Computed values

triclinic BePtBr$_6$ (P1) was studied in r2SCAN, where its modulus of elasticity in shear equals 4 GPa and its Young's modulus equals 11 GPa.

Within r2SCAN, hexagonal Er$_3$Ni$_{13}$B$_2$ (P6/mmm) is found to have a formation energy of -0.4 eV per atom.

Within r2SCAN+rVV10, orthorhombic KThCuPo$_3$ (Cmcm) is found to have an atomic volume of 35 Å^3/atom.

orthorhombic BaYSnP$_3$ (Cmcm) was studied in r2SCAN+rVV10, where its formation energy equals -1.0 eV per atom.

Within r2SCAN, Si12C11 (C222) is found to have an ion-clamped dielectric constant (r²SCAN) of 7.07.

Within PBEsol, the (112) surface plane of orthorhombic ordered Ta$_{1.5}$Nb$_{0.5}$Si (Cmmm) is found to have a workfunction of 4.2 eV.

Within r2SCAN+rVV10, laitakarite (Bi$_4$Se$_3$) is found to have a formation energy of -0.3 eV per atom.

The (001) surface plane of orthorhombic Hf$_2$ZrGe$_3$ (Pnma) was studied in r2SCAN, where its workfunction equals 4.0 eV.

Within r2SCAN with the RPA's correction, neutral V$_{S}$ in tetragonal GeS$_2$ (germanium disulfide) (I$\bar{4}$2d) is found to have a formation energy of a neutral S vacancy including the random phase approximation correction of 1.89 eV.

Within HSE06, monoclinic Cd$_{23}$PtSe$_{24}$ (Cm) is found to have a calculated energy gap of 0.7 eV.

trigonal Na$_3$Ba$_2$AgTe$_4$ (P$\bar{3}$m1) was studied in r2SCAN+rVV10, where its bulk elastic modulus equals 29 GPa.

The (210) surface plane of half-Heusler HfRhAs was studied in r2SCAN, where its specific surface energy equals 2.0 J/m2.

orthorhombic RbInAsTe (Cmcm) was studied in HSE06, where its calculated E$_g$^dir equals 1.63 eV.

Within r2SCAN, the (11$\bar{2}$0) surface plane of hexagonal Ir$_2$SnSb (P$\bar{6}$m2) is found to have a workfunction of 4.7 eV.

Li2CdGeO4 (Pmn21) (start: r²SCAN) was studied in G₀W₀@r2SCAN, where its lowest direct E$_g$^QP (G0W0 from r2SCAN) equals 5.24 eV and its r2SCAN-based G0W0 direct–fundamental gap difference equals 0.18 eV.

Within r2SCAN, TaNbSi (P4/mbm) is found to have a bulk elastic modulus of 215 GPa.